We ran DFT-r2SCAN on a Ga vacancy with added 3 H near the interface of SiO2 on the polar faces of GaN (3.3 Å into the GaN from interface 1, the Ga face, (0001), of GaN against SiO2) (remark: one site in one model; the defect moves or rebonds away from this site; not checked against measurements) and found that its binding energy (positive if bound) relative to 3 separate atoms of interstitial H 4.8 Å into the GaN (Fermi level at the VBM of GaN) is 6.02 eV.